Interstitial F in cristobalite-like GeSe2 (I-42d) was studied in r²SCAN+rVV10, where its Bader charge of the F atom (defect charge +1) equals -0.75 e and its Bader charge of the F atom (defect charge -1) equals -0.79 e.
Within HSE06 on r²SCAN geometries, In_Zn at an (a+c)-type threading mixed dislocation in ZnO (zinc(II) oxide) (#186) (b = 1/3⟨11-23⟩, line direction [0001], slip plane (1-100), lowest-energy core found, one defect every 10.4 Å along the line) (remark: the same calculation in r2SCAN missed its lab check in Si; may not be converged with the cell's size) is found to have a binding energy to the dislocation (positive if they attract, charge +1) of 0.73 eV.